DFT results

According to EV93, hexagonal SrBa$_{2}$Cl$_{6}$ (P$\bar{6}$2m) has a mean electron mass of 0.68 m_e.
According to r²SCAN, In3AlAs3N (R3m) has a density of 5.394 g/cm³, a mean distance to the nearest neighbour of 2.359 Å, a lattice constant a of 4.050 Å, a lattice constant c of 39.67 Å and a mean distance from the N site to its 4 nearest neighbours of 2.267 Å.
At the PET-OMat-S (machine-learned potential) level, cubic Fe$_{4}$VMg (F$\bar{4}$3m) (remark: without LO-TO splitting) shows a top optical phonon of 369 cm-1.
At the HISS level, cubic SnHf$_{3}$ (Pm$\bar{3}$m) shows a mean Fermi velocity of 3.950 10⁵ m/s.
At the vdW-DF2 level, monoclinic Ru$_{2}$Nb$_{2}$CN (Pm) shows a density of states within about 0.2 eV of the Fermi level of 0.611 states/eV per atom.
According to r2SCAN+rVV10, CaMg5Se6 (C2/m) (+1% biaxial strain in the (100) plane) has a volume of 21.5 Å³/atom.
According to r2SCAN+SOC, triclinic InScCu$_{2}$S$_{3}$Te (P1) has a mean electron mass of 0.34 m_e.
According to r²SCAN, orthorhombic Cu$_{2}$SiS$_{3}$ (Cmc2$_{1}$) ((010) biaxial strain, ε = +1.5%) has an energy relative to the unstrained cell of 3.934 meV/atom and a mean in-plane stress, positive in tension of 2.377 GPa.
According to PBEsol, orthorhombic Al$_{3}$AsSb$_{2}$ (Imm2) (under an applied pressure of 3 GPa) has a lowest optical phonon at the zone centre (negative if imaginary) of 56.31 cm⁻¹, a mean lattice thermal conductivity at 300 K of 27.97 W/(m K) and a mean lattice thermal conductivity at 300 K with a single isotope of each element of 28.43 W/(m K).
According to PET-OMat-S+D3(BJ) (machine-learned potential), CdSiS3 (R-3) (on the lattice of ZnSiS3) has a lowest optical phonon at the zone centre (negative if imaginary) of 56.81 cm⁻¹.
According to r²SCAN, monoclinic Ba$_{2}$CN$_{2}$Br$_{2}$ (C2/m) has a mean distance from Br to its 14 nearest neighbours of 3.708 Å.
At the r2SCAN+D3(BJ) level, rhombohedral MoSTe (R3m) ((0001) biaxial strain, ε = +2%) shows a volume of 21.7 Å³/atom.
At the SCAN level, cubic BiAgBaSr (F$\bar{4}$3m) (in the SrCaAgBi lattice) shows a computed band gap of 0.00 eV.
According to HSE06, cubic Al$_{3}$Ge (Pm$\bar{3}$m) (remark: doubtful: it includes the strain energy of another functional's geometry) has an energy of formation of 0.13 eV/atom.
At the r²SCAN level, Y6O (P-31m) shows a density of states within about 0.2 eV of the Fermi level of 1.380 states/eV per atom.
According to r²SCAN, monoclinic InK$_{2}$Br$_{5}$ (C2) has a static permittivity of 4.9.